{"formula": "Ta₂C", "sg": "Pnma", "xc": "AM05", "remark": "doubtful: it includes the strain energy of another functional's geometry", "heat of formation [eV/atom]": -0.64, "observed": "Ta2C (P-3m1): formation enthalpy -210 kJ/mol, or -0.72 eV/atom (298.15 K)"}
{"formula": "HgBa₂Sb₂", "sg": "Cmc2₁", "case": "neutral antisite Hg on the Ba sublattice (7-fold site), 30-atom cell, chemical potentials of the pure elements", "xc": "r2SCAN", "ΔE_f [eV]": 3.20}
{"formula": "RbGaP", "sg": "C2/m", "case": "Si substituting for P, 1 in 12", "xc": "r2SCAN", "unit-cell parameter a [Å]": 10.64, "b-axis length [Å]": 4.016, "length of lattice vector c [Å]": 8.415, "⟨d⟩ from the doped site to its 3 NNs [Å]": 2.476, "volumetric strain based on volume per atom [%]": 1.303}
{"formula": "FeTa2S6", "sg": "C2/m", "case": "sheet, 2 layers", "xc": "HSE06", "total magnetic moment per atom [Bohr magnetons per atom]": 0.22}
{"formula": "Mn2GeO4", "sg": "Pbam", "xc": "PBEsol+DMFT", "remark": "not the ground state", "largest screened d-shell local moment in the paramagnetic phase [Bohr magnetons]": 4.841, "largest instantaneous d-shell moment m_inst [Bohr magnetons]": 4.857}
{"formula": "CoTi (100)", "sg": "Pnma", "case": "5.2 Å thick", "xc": "optB88-vdW", "remark": "doubtful: it includes the strain energy of another functional's geometry", "γ_surf [J/m^2]": 2.57}
{"formula": "AlTaY", "sg": "P4/nmm", "xc": "vdW-DF", "density of states within about 0.2 eV of the Fermi energy [states/eV per atom]": 0.755}
{"formula": "FeNb₂", "sg": "I4/mcm", "case": "Mn-on-Fe substitution, substituted fraction x = 1/8", "xc": "MS-PBEl", "remark": "doubtful: it includes the strain energy of another functional's geometry", "substitutional energy [eV]": 0.39}
{"formula": "MgPt5Ag2", "sg": "I4/mmm", "case": "(100) surface, 3.9 Å film", "xc": "PBEsol", "work function φ [eV]": 4.99}
{"formula": "InHfN₂", "sg": "P4/nmm", "xc": "HSE06", "computed bandgap energy [eV]": 0.00}
{"formula": "KTl2TaSe4", "sg": "I-42m", "xc": "N12-SX", "computed maximum gap around the Fermi energy [eV]": 2.970, "computed electronic gap between occupied and empty levels [eV]": 2.970}
{"formula": "Ni₂RhSc₃Si₃", "sg": "Amm2", "xc": "MS0", "density of states within about 0.4 eV of the Fermi energy [states/eV per atom]": 0.455}
{"formula": "Ag₂Pd₅Nb", "sg": "Fmmm", "xc": "HSE06", "density of states within about 0.4 eV of the Fermi energy [states/eV per atom]": 0.340}
{"formula": "C₂SiGe₅", "sg": "Pm", "xc": "PBEsol", "heat of formation [eV/atom]": 0.37}
{"formula": "Al₃Ta₂", "sg": "Fdd2", "xc": "HSE06", "remark": "doubtful: it includes the strain energy of another functional's geometry", "heat of formation [eV/atom]": -0.27, "observed": "Al3Ta2 (phase not stated): formation enthalpy -94.6 kJ/mol (298 K, Knudsen effusion mass spectrometry)"}
{"formula": "AlCoAg₂S₄", "sg": "C2", "xc": "PBEsol+DMFT", "largest screened d-shell local moment in the paramagnetic phase [Bohr magnetons]": 1.965, "largest instantaneous d-shell moment m_inst [Bohr magnetons]": 2.209}